Calculated properties

## MgPdAl3 (Pnma)
DFT-r2SCAN results
electrons per atom (filled shells, Pd 4d): 9.4
band centre from the Fermi level (filled shells, Pd 4d): -4.60 eV
electrons per atom (filled shells, Al 3p): 2.4
band centre from the Fermi level (filled shells, Al 3p): -3.61 eV

## C10H32CuN2O14P4 (P-1)
r2SCAN+rVV10 results
electrons per atom (filled shells, C 2p): 3.2
band centre from the valence band top (filled shells, C 2p): -3.98 eV
electrons per atom (filled shells, P 3p): 1.3
band centre from the valence band top (filled shells, P 3p): -5.81 eV
electrons per atom (filled shells, O 2p): 5.0
band centre from the valence band top (filled shells, O 2p): -3.51 eV

## Hf2ZrIr (P4/mmm)
DFT-r2SCAN results
electrons per atom (filled shells, Hf 5d): 2.9
band centre from the Fermi level (filled shells, Hf 5d): -2.31 eV
electrons per atom (filled shells, Zr 4d): 3.2
band centre from the Fermi level (filled shells, Zr 4d): -1.26 eV
electrons per atom (filled shells, Ir 5d): 8.0
band centre from the Fermi level (filled shells, Ir 5d): -3.46 eV

## Rb2TiI6 (Fm-3m)
r2SCAN+rVV10 results
electrons per atom (filled shells, Rb 4p): 6.0
band centre from the valence band top (filled shells, Rb 4p): -10.46 eV
electrons per atom (filled shells, Ti 3d): 2.6
band centre from the valence band top (filled shells, Ti 3d): -2.44 eV
electrons per atom (filled shells, I 5p): 5.4
band centre from the valence band top (filled shells, I 5p): -1.73 eV

## C6H14N4O8S2 (Cc)
r2SCAN+rVV10 results
electrons per atom (filled shells, C 2p): 2.7
band centre from the valence band top (filled shells, C 2p): -5.48 eV
electrons per atom (filled shells, H 1s): 0.5
band centre from the valence band top (filled shells, H 1s): -7.96 eV
electrons per atom (filled shells, O 2p): 4.9
band centre from the valence band top (filled shells, O 2p): -3.79 eV

## InPuF6 (Fm-3m)
r2SCAN+U results
electrons per atom (filled shells, In 5s): 0.4
band centre from the valence band top (filled shells, In 5s): -8.03 eV
electrons per atom (filled shells, In 5p): 0.5
band centre from the valence band top (filled shells, In 5p): -6.40 eV
electrons per atom (filled shells, Pu 6d): 0.8
band centre from the valence band top (filled shells, Pu 6d): -5.58 eV

## FrYZnTe3 (Cmcm)
r2SCAN+rVV10 results
electrons per atom (filled shells, Y 4d): 1.9
electrons per atom (filled shells, Zn 3d): 10
band centre from the valence band top (filled shells, Zn 3d): -6.91 eV
electrons per atom (filled shells, Te 5s): 1.8
band centre from the valence band top (filled shells, Te 5s): -10.58 eV
electrons per atom (filled shells, Te 5p): 4.9

## FrTcF6 (R-3m)
DFT-r2SCAN results
electrons per atom (filled shells, Tc 4d): 4.2
band centre from the valence band top (filled shells, Tc 4d): -4.67 eV
electrons per atom (filled shells, F 2p): 5.5
band centre from the valence band top (filled shells, F 2p): -4.06 eV

## Cs3AcF7 (Cm)
DFT-r2SCAN results
electrons per atom (filled shells, Cs 5p): 5.9
band centre from the valence band top (filled shells, Cs 5p): -4.88 eV
electrons per atom (filled shells, Ac 6d): 0.9
band centre from the valence band top (filled shells, Ac 6d): -1.49 eV
electrons per atom (filled shells, Ac 5f): 0.4
band centre from the valence band top (filled shells, Ac 5f): -1.04 eV

## Cs3SrPb2F9 (P-3m1)
DFT-r2SCAN results
electrons per atom (filled shells, F 2p): 5.7
band centre from the valence band top (filled shells, F 2p): -3.21 eV

## C10H16FeN6O2 (Cc)
r2SCAN+rVV10 results
electrons per atom (filled shells, N 2p): 3.0
band centre from the valence band top (filled shells, N 2p): -6.62 eV
electrons per atom (filled shells, H 1s): 0.6
band centre from the valence band top (filled shells, H 1s): -7.04 eV

## La-123 (Pmmm)
DFT-r2SCAN results
electrons per atom (filled shells, Cu 3d): 9.2
band centre from the Fermi level (filled shells, Cu 3d): -2.71 eV
electrons per atom (filled shells, O 2p): 5.1
band centre from the Fermi level (filled shells, O 2p): -2.48 eV